According to SevenNet-0 (machine-learned potential), Pb3SnRu2O9 (No. 123) (+1% biaxial strain parallel to (110)) has a mean atomic volume of 13 Å³/atom.
At the MACE-MPA-0 (machine-learned potential) level, MgGe2TeO6 (Fm-3m) (remark: without LO-TO splitting) shows a highest optical phonon frequency at Γ of 806 1/cm.
At the PBE+D3(BJ) level, W3TaS4Se4 (No. 156) (+0.8% biaxial strain parallel to (0001)) shows a lattice constant a of 3.278 Å, a lattice parameter c of 24.75 Å, a density of 8.483 g cm⁻³, an average nearest-neighbor distance ⟨dNN⟩ of 2.481 Å, a smallest first-neighbour distance of sulfur of 2.425 Å and a longest center-to-vertex distance in the S coordination polyhedron of 2.447 Å.
According to GW (G0W0@PBE), SnTiS2Se2 (No. 156) (+1% biaxial strain parallel to (0001)) has a theoretical Eg (direct) of 1.272 eV.
According to r²SCAN, NiZnZrO4 (No. 5) has a maximum site-projected spin moment of 1.670 μB.
According to GGA-PBE, BaSrNb2O6 (P4/mmm) (at 3 GPa) has a mean atomic volume of 13 Å³/atom.
At the r²SCAN level, SnGe6C (No. 156) shows a DOS near EF (about ±0.2 eV) of 0.045 states/eV per atom.
According to Tersoff (force field), 21R-carborundum (No. 160) (uniaxial ε_[1-100] = +1.5%, ε⊥ = 0) has an energy relative to the unstrained structure of 3.635 meV atom⁻¹ and an axial stress under uniaxial loading (tensile positive) of 7.624 GPa.